First-principles data

| Crystal | Symmetry | Case | Method | Remark | Result |
|---|---|---|---|---|---|
| clean Si(001)-2×1, strained by −1.5% in its plane | - | neutral S atom on Si's site, 2.29 nm² cell | r2SCAN+rVV10 | this method missed its lab check; includes a rearrangement of the surface; may include the trapping of the dopant's carrier | segregation energy from the ninth atomic layer to the fourth atomic layer (under a dimer row) (negative if favourable) -1.72 eV |
| hexagonal BN | - | Mg_B-Mg_B, at the measured lattice, charge -1, spin 1/2, about C1 symmetry, nucleus: B with 3 N at 1.38 to 1.46 Å, 1.38 Å from the atom with the most spin | PBEsol on HSE06 geometries | this charge is never the stable one | isotropic ¹¹B hyperfine coupling a -20.0 MHz; axial ¹¹B hyperfine coupling b (A∥ = a + 2b) 4.34 MHz; quadrupole coupling eQVzz/h of ¹¹B 3.32 MHz; net spin on the atom (in its Voronoi cell) -0.001 electrons |
| hydroxylated monoclinic HfO2(-111), with 2.3 terminal OH and 2.3 bridging OH per nm², after adding 3.1 HF per nm² | - | one impact of a neutral 25 eV Ar atom, normal incidence, impact parameters 0.31 Å to Hf (2.1 Å deep) and 1.68 Å to O (1.6 Å deep), slab at 0 K, depth measured from the topmost host atom, positive inward | r2SCAN molecular dynamics | one trajectory, not a mean | gain in potential energy (at 39.6 fs) 4.11 eV; gain in potential energy (at 48.6 fs) 4.77 eV; gain in potential energy (at 57.6 fs) 6.73 eV; gain in potential energy (at 66.6 fs) 8.24 eV; gain in potential energy (at 75.6 fs) 8.19 eV; gain in potential energy (at 84.6 fs) 7.87 eV |
| Q³ α-cristobalite SiO₂(101) surface (4.9 SiOH nm⁻²) | - | band of the rock of CH3 bonded to C (mixed with the C-C stretch of CH3 bonded to C; rock of CH2 bonded to C and N; the 2nd highest in wavenumber of 7 such; 6 modes per cell) at the reacting site after the step O-H* + Hf(NEt2)4 → O-Hf(NEt2)3* + HNEt2, cell area 1.6 nm² | r2SCAN+rVV10 | the product may have lower forms | share of the named motion in the band 49 % |
| non-crystalline In-Ga oxide of metal composition In:Ga = 1:5 | - | O atom (neighbours Ga at 1.86 Å (which has 4 O), Ga at 1.91 Å (4 O), Ga at 2.03 Å (4 O); 1.69 Å from the defect) at an O vacancy (charge +2; the missing O was bonded to 3 Ga; nearest metals Ga at 2.2 Å, Ga at 2.3 Å, Ga at 2.3 Å, Ga at 3.4 Å and In at 3.4 Å) | DFT-r2SCAN | such values missed their lab check; a learned potential made the glass | quadrupole coupling C_Q of ¹⁷O 5.69 MHz; field-gradient asymmetry η 0.25 |
| Be-doped Ge (Fd-3m, 3.4×10²⁰ cm⁻³, 0.781 at.% substitutional Be) | - | periodic dopants in the neutral charge state, undoped r2SCAN lattice vectors, spin-orbit effects omitted, bottom of the conduction band taken at L | DFT-r2SCAN | not checked against measurements | Fermi level below the valence band edge (undoped host with as many holes in rigid bands) 0.328 eV; density of states at the Fermi level (undoped host with as many holes in rigid bands) 3.4e+21 per eV per cm³ |
| single Au adatom on TiN(111) with 1 ML of F occupying the sites of the next N layer | - | - | rev-vdW-DF2 | the same calculation in r2SCAN+rVV10 missed its lab check on barriers; the adatom is metastable, as it's lower once it enters or rearranges the surface; an idealized termination | hopping diffusion barrier in the easiest direction 0.212 eV |
| Ni at the Σ3 (110) twist grain boundary in bcc Mo | - | substituting for Mo, 4.75 solute atoms per nm² | PBEsol + Landauer transport | the same calculation in r2SCAN missed its lab check on pure metals' clean boundaries; may not be converged | specific resistance added to the clean boundary's 0.007 fΩ m²; specific resistance 0.748 fΩ m²; mean electron reflection probability 47.2 %; Landauer conductance per area 0.6319 ×10¹⁵ S/m² |
| surface reaction CH₂C(C)O* → CH₂CC* + O* over η2-CuAl(001) (Al/Cu termination, b < c < a setting) | - | - | harmonic transition-state theory on RPBE//rev-vdW-DF2 | the surface itself rearranges | log10 of the forward rate constant in s⁻¹ (200 °C) -1.2; log10 of the forward rate constant in s⁻¹ (300 °C) 1.4; log10 of the forward rate constant in s⁻¹ (400 °C) 3.2; log10 of the backward rate constant in s⁻¹ (300 °C, per site at unit coverages) 0.4 |
| a Ge dangling bond (backed by three Ge) near the interface of HfO2 on Ge(001) | - | 0.7 Å into the Ge from interface 2, the lower (001) face of Ge against HfO2, total charge +1, reaction: Ge-H → bare Ge + H in a nearby bond | HSE06 + transition-state theory with a kT/h prefactor | one path at one site in one model; an end point may not be fully relaxed; a carrier stays in the bands, so the reacting atoms have another charge; not checked against measurements | log10 of the zero-point-corrected forward rate per second (at 125 °C) -7.6; log10 of the zero-point-corrected forward rate per second (at 400 °C) 1.0 |
| W | Im3̄m, cubic | random substitution of tungsten by ruthenium, 12.0 defects per 100 lattice sites, static lattice, directionally averaged | LDA + Kubo-Greenwood on PBEsol geometries | - | residual resistivity 31.5 μΩ cm; residual resistivity per defect concentration 2.6 μΩ cm per % of sites |
| the second intermediate in the aqueous cleavage of the Si-Ge bond of SiH2(GeH3)-GeH3 (a cluster model of SiGe) by HF2⁻ | - | 6 further explicit waters, etchant at 1 mol/L, associative path; at this point: with the bond broken and a new group on the center | B3LYP-D4/C-PCM | - | Si-Ge distance (bond to the leaving group) 4.040 Å; Si-F distance (new bond) 1.661 Å; angle between the new bond and the bond to the leaving group 92 degrees |
| vacant O site near the interface of orthorhombic-phase Hf₀.₅Zr₀.₅O₂(100) on amorphous Al₂O₃ | - | 4.6 Å into the orthorhombic Hf₀.₅Zr₀.₅O₂ layer from interface 2, coordinated by 1 Hf plus 2 Zr | DFT-HSE06 | one site in one model; a metastable level; this method missed its lab check | vertical level above valence band of orthorhombic Hf0.5Zr0.5O2 (charge -1 to 0) 4.35 eV; relaxation energy after the vertical transition (charge -1 to 0) 0.86 eV; mass-weighted displacement ΔQ between the charge states (0/-1) 2.5 amu^½ Å |
| (100) crystal plane of beta-phase ZrF₄, as a surface | - | reaction Zr* + 4 F* + 2 N2H4(g) → Zr vacancy + ZrF4(N2H4)2(g) at a top Zr atom (originally bonded to 6 F), 1.54 nm² surface cell | RPBE//r2SCAN+rVV10 | not checked against measurements | overall reaction energy per atom removed -0.57 eV |
| Ru(0001), with a full layer of H in fcc hollows | - | In atom (in a molecule with no bond to the surface; bonded to 3 C) of intact adsorbed InMe3, coverage 0.99 per nm² | r2SCAN ΔSCF on r2SCAN+rVV10 geometries | not checked against measurements | initial-state part of the In 3d5/2 shift (relative to In bonded to 3 C in gaseous InMe3, after adding the adsorbate-free surface's work function) -0.02 eV |
| As_Se point defect in suspended monolayer GaSe | - | - | r2SCAN+rVV10 + spin-orbit coupling | such values missed their lab check | transition level above valence band (+1/0) -0.11 eV; transition level below conduction band (+1/0) 2.68 eV; transition level relative to the vacuum level (+1/0) -6.17 eV; transition level above valence band (0/-1) 0.91 eV; transition level below conduction band (0/-1) 1.66 eV; transition level relative to the vacuum level (0/-1) -5.15 eV |
| second saddle point on the path by which F⁻ cleaves the Si–Ge bond of the SiGe model compound SiF₃-Ge(GeH₃)₃ in water | - | 3 further explicit waters, etchant at 1 mol/L, associative path; at this point: Si-O forms | ωB97M-V/SMD//B3LYP-D4 | - | Si-Ge Wiberg bond order (bond to the leaving group) 0.82; intrinsic atomic orbital charge on the central Si 1.75 e; intrinsic atomic orbital charge on the leaving Ge -0.21 e; Si-O Wiberg bond order (forming bond) 0.11 |
| hydroxylated α-Al2O3(0001), with 15.3 bridging OH per nm² | - | those unreacted O-H bonds that were held in place (11 per cell) around the step O-H* + O-HfCl3* → (O)2HfCl2* + HCl (earlier: HfCl4 binds at O-H and loses Cl as HCl), 1.4 nm² cell | finite-field PBEsol | not checked against measurements; the product may have lower forms; each bond is taken as a local mode | summed infrared intensity of their stretches (after the step, field normal to the surface) 54 km/mol |
| diamond-cubic Ge | Fd3̄m, cubic | P_Ge-Bi_Ge, at the measured lattice, charge 0, C3v symmetry, local vibrational mode: the only one, 2-fold degenerate | DFT-HSE06 | - | harmonic wavenumber (64-site cell, one k-point) 376 cm-1 |
| Ge–Ge bond scission in the Ge model cluster GeH₂(GeH₃)–GeH₃ by F⁻(aq) | - | 2 extra explicit H2O, [etchant] = 1 M, direct, adduct-free alternative to the lowest pathway found | LC-ωPBE-D3(BJ)/SMD//B3LYP-D4 | this method missed its lab check; rough, as a constrained structure stands in for a saddle; ωB97M-V's barriers for Ge and SiGe are far above those from measured etch rates | Gibbs energy barrier at 25 °C (largest rise from the reactants or any minimum reached first) 157.5 kJ/mol |
| hexagonal GaN | - | Beᵢ-P_N, charge +1, spin 1/2, about Cs symmetry, nucleus: P with 1 Be at 2.09 Å and 4 Ga at 2.24 to 2.26 Å, part of the defect, 2.09 Å from the atom with the most spin | DD-PBE0 on HSE06 geometries | this charge is never the stable one; the isotropic part lacks core polarization | isotropic ³¹P hyperfine coupling a 59.7 MHz; axial ³¹P hyperfine coupling b (A∥ = a + 2b) 6.58 MHz |
| GeSe₂ (amorphous) | - | reaction Se-Se + HBr → Se-Br + H-Se of one molecule with one Se-Se bond, at one 2.41 Å bond picked for a low transition state, with the attacked Se bonded to 1 Ge and 1 Se, and the leaving Se to 1 Ge and 1 Se at an angle of 86° to the bond | r2SCAN+rVV10 | this method missed its lab check on reaction energies; a learned potential made the glass | reaction energy (from the free gas and the empty glass, negative if favourable) 0.60 eV |
| HfZrO₄ | Pc, monoclinic | La_Zr-Ga_Hf, polar orthorhombic phase, Hf and Zr in alternate (001) planes, charge -1, spin 1/2, about C1 symmetry, nucleus: O with 1 Ga at 1.93 Å, 1 Zr at 2.10 Å, 1 O at 2.13 Å and 1 La at 2.43 Å, 2.13 Å from the atom with the most spin | DFT-HSE06 | this charge is never the stable one | principal ¹⁷O hyperfine value (smallest in size) 12.2 MHz; principal ¹⁷O hyperfine value (middle in size) 13.2 MHz; principal ¹⁷O hyperfine value (largest in size) -204 MHz; core-polarization part of the isotropic ¹⁷O hyperfine coupling 62.5 MHz |
| aqueous [Ce(C2H7O7P2)(H2O)7]³⁺ | - | tricapped trigonal prismatic, singlet, ligand bound by 2 phosphoryl O, protonated at alcohol O and phosphoryl O ×3; ligand, in any protonation state: 1-hydroxyethane-1,1-diphosphonate | ωB97M-V/SMD//B3LYP-D4 with no outer waters | - | HOMO energy -10.740 eV; LUMO energy (may be a diffuse state) -3.115 eV; continuum solvation energy -1765.3 kJ/mol; dipole moment (about the center of mass) 26.04 D |